First-principles data

Within r2SCAN meta-GGA, the HfO2–crystalline Mo3ZrC4 interface, with 7 interfacial O atoms per nm² (remark: a learned potential made the glass; this method failed its lab check) is found to have an effective work function of 4.480 eV.
Within r2SCAN meta-GGA, the Al2O3–crystalline Zr3HfC4 interface, with 7 interfacial O atoms per nm² (remark: a learned potential made the glass; this method failed its lab check) is found to have an effective work function of 4.062 eV.
Within r2SCAN meta-GGA, the Al2O3–crystalline TaTi interface, with 4.5 interfacial O atoms per nm² (remark: a learned potential made the glass; this method failed its lab check) is found to have an effective work function of 3.870 eV.
Ta3Hf on amorphous Al2O3 was studied in r2SCAN meta-GGA (remark: a learned potential made the glass; this method failed a lab check: effective work function on HfO₂), where its effective work function equals 3.697 eV.
Within r2SCAN meta-GGA, the ZrO2–crystalline W3Ru interface, with 4.5 interfacial O atoms per nm² (remark: a learned potential made the glass; this method failed its lab check) is found to have an effective work function of 4.453 eV.
the HfO2–Al3Y interface was studied in r2SCAN meta-GGA (remark: a learned potential made the glass; this method failed a lab check: effective work function on HfO₂), where its effective work function equals 3.404 eV.
the Al2O3–largely disordered Au3Ca interface, with 2 interfacial O atoms per nm² was studied in r2SCAN meta-GGA (remark: a learned potential made the glass; this method failed its lab check), where its effective work function equals 4.586 eV.
Within r2SCAN meta-GGA, the HfO2–crystalline Ta3ZrN4 interface, with 2 interfacial O atoms per nm² (remark: a learned potential made the glass; this method failed its lab check) is found to have an effective work function of 4.984 eV.
Within r2SCAN meta-GGA, the HfSiO4–crystalline Hf3Ti interface, with 4.5 interfacial O atoms per nm² (remark: a learned potential made the glass; this method failed its lab check) is found to have an effective work function of 3.651 eV.
Within r2SCAN meta-GGA, crystalline Zr3MoC4 on amorphous ZrO2 with 7 O/nm² between them (remark: a learned potential made the glass; this method failed its lab check) is found to have an effective work function of 3.613 eV.
Within r2SCAN meta-GGA, the SiO2–Pb3Sn interface (remark: a learned potential made the glass) is found to have an effective work function of 3.936 eV, a separated-electrode WF of 3.918 eV and a work of separation with slabs frozen at the interface geometry of 0.058 J/m^2.
Within r2SCAN meta-GGA, the HfO2–Sn3Y interface (remark: a learned potential made the glass; this method failed a lab check: effective work function on HfO₂) is found to have an effective work function of 3.590 eV.
the Al2O3–crystalline IrRu interface, with 4.5 interfacial O atoms per nm² was studied in r2SCAN meta-GGA (remark: a learned potential made the glass; this method failed its lab check), where its effective work function equals 5.905 eV.
the ZrO2–crystalline Mo3Y interface was studied in r2SCAN meta-GGA (remark: a learned potential made the glass; this method failed its lab check), where its effective work function equals 3.365 eV.
Within r2SCAN meta-GGA, crystalline Hf3Mo on amorphous HfO2 with 4.5 O/nm² between them (remark: a learned potential made the glass; this method failed its lab check) is found to have an effective work function of 3.656 eV.
the HfO2–largely disordered Ta3La interface, with 7 interfacial O atoms per nm² was studied in r2SCAN meta-GGA (remark: a learned potential made the glass; this method failed its lab check), where its effective work function equals 3.562 eV.